DFT results

Crystal & Symmetry & System & Method & Remark & Result & expt. \\
\hline
ZnAu₃W₂ & P4/mmm & - & LDA & - & density of electronic states g(E) within roughly 0.2 eV on either side of the Fermi level 0.565 states/eV per atom & - \\
Cs₂Se₂O₅ & P1 & - & GGA-PBEsol & doubtful & average electron effective mass 5.09 m_0 & - \\
Na₄Cs₄PoTe₃ & I4mm & - & GGA-PBEsol & - & formation enthalpy -0.99 eV atom⁻¹ & - \\
L12 Ni₃Mn & - & biaxially strained by -0.8% in the (001) plane & HSE12s & - & density of electronic states g(E) within roughly 0.2 eV on either side of the Fermi level 0.316 states/eV per atom; spin polarisation of the electronic states near the Fermi level -40.31 %; maximum site-projected spin moment 4.221 μB; strain energy -29.07 meV per atom; mean in-plane stress (negative in compression) 5.048 GPa & unstrained Ni3Mn (Pm-3m): ordered moment 3.18 μB (for Mn, ordered alloy, average Mn moment) \\
ZrSi₅C₆ & R3 & with the lattice vectors of TiSi₅C₆ & MS1 & - & calculated direct band gap 2.287 eV & - \\
VNbC & I4̄2d & - & mBEEF & - & density of electronic states g(E) within roughly 0.4 eV on either side of the Fermi level 0.649 states/eV per atom & - \\
CdSiN₂ & R3̄m & - & r²SCAN & - & volumetric mass density 4.494 g/cm³; average nearest-neighbor distance ⟨d_NN⟩ 1.797 Å; lattice parameter along the a axis 3.594 Å; unit cell dimension c 16.70 Å; ⟨d_NN⟩ (Si site, 2-fold coordination) 1.599 Å & - \\
Sn₂Mn₂InLi & Imma & - & r²SCAN & doubtful: two programs disagree under PBEsol & density of electronic states g(E) within roughly 0.4 eV on either side of the Fermi level 0.454 states/eV per atom & - \\
NbNaCs₂Se₄ & I4̄2m & - & r²SCAN & - & lattice parameter along the a axis 8.749 Å; unit cell dimension c 7.441 Å; volumetric mass density 4.067 g/cm³; average nearest-neighbor distance ⟨d_NN⟩ 2.785 Å & - \\
RuZr₂Si₂ & Immm & - & BEEF-vdW & - & formation enthalpy -0.90 eV atom⁻¹ & - \\
SrAg2PbCl6 & R-3 & at 4.5 GPa & LDA & - & calculated direct band gap 3.213 eV & - \\
InAl3As2SbP & Pm & - & LDA & - & formation enthalpy -0.34 eV atom⁻¹ & - \\